First-principles data

Calculations on cubic Zn₃BeTe₄ in P-43m (face: (1 1 1)) with r2SCAN+rVV10, with faces that a learned potential relaxed and DFT didn't yield an energy of formation of a 5 nm nanocrystal based on surface slabs optimised with an ML potential instead of DFT of -0.402 eV/atom. Calculations on the (110) surface of Zr3SiO in Cmcm (sites: 1) with RPA, on RPBE's structures yield an adsorption energy ΔE_ads of H at the random-phase approximation (RPA) level of -1.34 eV. With DFT-r2SCAN, we obtain for monoclinic Zr₄TiN₅ in C2/m a bulk modulus of 259 GPa. Calculations on HgZn2Se3 in Cc with the study of doping limits (r2SCAN+rVV10, against HSE06's band edges) yield a p-type doping limit above the VBM of -0.30 eV and an n-type doping limit below the conduction band minimum of -0.10 eV. Calculations on baddeleyite-type tantalum oxynitride with DFT-r2SCAN yield an ε_elec from r2SCAN of 7.89. Calculations on NbAsTe in Immm with DFT-r2SCAN yield a heat of formation of -0.51 eV/atom. With G0W0 from r2SCAN, we obtain for rhombohedral Rb₂Sn₂O₃ in R-3m a one-shot GW band gap of 2.51 eV. With DFT-r2SCAN, we obtain for the rhombohedral Mo₇Cr(02-21) surface in R-3m an E_vac − EF of 3.91 eV. With r2SCAN, quasi-harmonic to first order, we obtain for hexagonal Sc₄AlN₃ in P6₃/mmc a direction-averaged linear expansion coefficient αL(300 K) computed with the r2SCAN functional of 8.4 ppm/K, an average linear thermal expansion coefficient from 300 to 1000 K calculated with r2SCAN of 9.7 ppm/K, a r2SCAN-calculated mean Grüneisen constant at room temperature of 1.50 and a thermal pressure coefficient αK_T at room temperature calculated with r²SCAN of 3.60 MPa/K. With DFT-r2SCAN, we obtain for a neutral O vacancy defect (VO) in rhombohedral MgCdO₂ in R-3m (O-rich chemical potentials) an E_form of 4.32 eV. Calculations on Rh6CuAl5 in Cmmm with RPBE yield a DFT (RPBE) adsorption energy for O* of -0.254 eV. Calculations on the (331) surface of ScHfRu2 in Fm-3m with r2SCAN+rVV10 yield a specific surface energy of 2.83 J m-2. With a constant relaxation time in r2SCAN with spin-orbit coupling, we obtain for hexagonal LuAl₃C₃ in P6₃/mmc (temperature: 300, doping: 20) an n-type Seebeck coefficient S (CRTA, n = 10²⁰ cm⁻³, T = 300 K) of -109 μV K⁻¹ and a CRTA Seebeck coefficient α at a p-type carrier density of 10²⁰ cm⁻³ and 300 K of 72 μV K⁻¹. Calculations on trigonal TaVC in P3m1 with DFT-r2SCAN yield an elongation ratio of the Wulff shape of 1, a flatness of the Wulff polyhedron of 1.03, a surface area fraction of the dominant form on the equilibrium crystal shape of 71 %, an average surface energy γ_avg of the Wulff particle of 2.72 J m-2, an E_form (5 nm NP) of -0.292 eV/atom and a particle sphericity from the Wulff construction of 0.88. With DFT-r2SCAN, we obtain for tetragonal ZrTi₄Be₅ in P4/mmm a heat of formation of -0.14 eV/atom. Calculations on cubic Zr₂ReIn in Fm-3m with DFT-r2SCAN yield a total magnetic moment per atom of 0.00 μB/atom. With r2SCAN+rVV10, we obtain for tetragonal Na₂ZnCl₂F₂ in I4/mmm a bulk modulus of 46 GPa. With DFT-r2SCAN, we obtain for monoclinic Ca₃SiO₄Cl₂ in P2₁/c a calculated band gap of 5.12 eV. With the study of a defect (r2SCAN, against HSE06's band edges), we obtain for interstitial Mg (Mgᵢ) in α-magnesium orthosilicate a defect formation energy at mid-gap under the most favorable growth conditions of 1.25 eV and an interstitial formation energy at mid-gap (elemental reference) of 0.13 eV. With HSE06 (on a learned potential's structures, which DFT didn't relax again where its forces were small, with any size correction from that potential's own relaxations, and in HSE06's lattice), we obtain for titanite-type CaTiGeO₅ in P2₁/c a HSE06-calculated migration energy Em of Cu_i along the easiest route of 1.194 eV. Calculations on the trigonal CoNi₈(01-11) surface in P-3m1 with DFT-r2SCAN yield an E_vac − EF of 4.70 eV. Calculations on Bi4GeS7 in P-3m1 with HSE06+D3 yield a calculated band gap of 1.06 eV. With DFT-r2SCAN, we obtain for the (001) surface of Mn13Ge2 in P-1 a r²SCAN ΔE_ads(H) of -0.71 eV, a r²SCAN ΔE_ads(N) of -1.33 eV and a r2SCAN-calculated ΔΔE_ads(H − N) of 0.619 eV. Calculations on monoclinic Gd₅Ru₂O₁₂ in C2/m with DFT-r2SCAN yield a Gibbs free energy of OH adsorption of 0.26 eV, a η_OER of 1.03 V, a free energy change from *OH to *O of 1.01 eV and an absolute deviation of ΔG_O − ΔG_OH from 1.6 eV of 0.59 eV. With DFT-r2SCAN, we obtain for the tetragonal Fe₄Ir(312) surface in I4/m an E_vac − EF of 4.26 eV. With optB86b-vdW, we obtain for rhombohedral BiSbTe₃ in R3m a D_calc of 7.04 g cm⁻³ and a signed distance to the hull of all other phases (positive above) of 1 meV/atom. With DFT-r2SCAN, we obtain for orthorhombic Hf₄InN₂ in Cmcm a D_calc of 12.82 g cm⁻³, a signed distance to the hull of all other phases (positive above) of 117 meV/atom, a cohesive energy of 6.47 eV/atom and an electronic DOS g(EF) of 0.35 per eV per atom. With DFT-r2SCAN, we obtain for double perovskite Ba₂YSbO₆ an elongation ratio of the Wulff shape of 1, a flatness of the Wulff polyhedron of 1, an average surface energy γ_avg of the Wulff particle of 1.28 J m-2, an E_form (5 nm NP) of -2.797 eV/atom and a particle sphericity from the Wulff construction of 0.922. With r2SCAN+rVV10, we obtain for a neutral Cd vacancy in MgCdZn2S4 in I-42m (Cd-rich) an E_form of 4.37 eV. With DFT-r2SCAN, we obtain for monoclinic BaMn₂O₄ in P2₁/m a mean atomic volume of 13.8 Å³ per atom. Calculations on monoclinic ZnSiAsP in Cc with G0W0 with spin-orbit coupling yield a calculated band gap of 1.95 eV. Calculations on tetragonal Ti₃NiZn₂ in P4/mmm with DFT-r2SCAN yield a total magnetic moment per atom of 0.24 μB/atom.